Simulation summary

Q: What does r²SCAN give for Sn$_6$SiO$_8$ (F$\bar{4}$3m)?
A: The shear modulus is 22 GPa and the E-modulus is 56 GPa.

Q: What does RPBE give for Cu$_6$SbAs(110) surface (I2$_1$3)?
A: The RPBE adsorption energy of H is 0.17 eV, the RPBE-calculated adsorption energy E$_{ads}$ for CH$_3$ is 1.09 eV and the RPBE-calculated ΔE$_{ads}$(H) − ΔE$_{ads}$(CH$_3$) is -0.92 eV.

Task: estimate the HSE result for Ga$_{15}$MnAs$_{15}$Se (R3m).
Answer: theoretical band gap E$_g$ 1.29 eV

Q: What does r²SCAN+U give for NiMgY$_2$O$_6$(121) surface (P2$_1$/m)?
A: The energy of adsorption E$_{ad}$ of H bound to an anion is -2.76 eV.

Task: estimate the r²SCAN result for Ir$_2$LiO$_4$ (P2/m).
Answer: shear modulus 37 GPa and E-modulus 97 GPa

Task: estimate the r²SCAN result for Ba6Lu3Cu4InO10Se4 (Cm).
Answer: atomic volume 18.2 Å3/atom

Task: estimate the r²SCAN+U result for CaMoO4 (Ia-3d).
Answer: formation enthalpy -2.51 eV atom⁻¹
When CaMoO4 (I41/a) is measured, the formation enthalpy is -369.5 kcal/mol, or -2.671 eV/atom (298 K).

Q: What does r²SCAN+rVV10 give for BiLaSe (P4/nmm)?
A: The shear modulus is 40 GPa and the E-modulus is 99 GPa.

Q: What does HSE give for Zn$_5$GeF$_{12}$ (C2/m)?
A: The theoretical E$_g$ (with SOC) is 4.73 eV, the calculated density is 4.67 g/cc and the energy above the convex hull of competing phases is 55 meV per atom.

Task: estimate the r²SCAN result for B5C2N5 (P-1).
Answer: atomic volume 9.4 Å3/atom

Q: What does HSE give for magnesium metaborate (P2$_1$)?
A: The theoretical band gap E$_g$ is 8.33 eV.

Task: estimate the PBE0 result for GaAuHf (F$\bar{4}$3m).
Answer: atomic volume 20.2 Å3/atom

Q: What does RPBE give for Mn$_{13}$Si$_2$(001) surface (P$\bar{1}$)?
A: The adsorption energy of intact N$_2$ (RPBE) is -0.49 eV.

Q: What does evGW0 from r²SCAN give for In$_2$BaSiSe$_2$S$_4$ (P3$_1$)?
A: The E$_g$^dir (evGW₀) is 3.59 eV.

Q: What does r²SCAN give for Hf$_2$N$_2$Te (P$\bar{3}$m1)?
A: The net magnetic moment μ is 0.00 μ_B/atom.

Task: estimate the r²SCAN+rVV10 result for CuHg2Cd8MoTe8Se4 (Cm) (remark: the magnetic order is undecided).
Answer: largest site-resolved magnetic moment 1.96 μ_B, μ$_{0M}$ 0.05 T and energy advantage of parallel spin alignment over the best alternative arrangement -1 meV per magnetic atom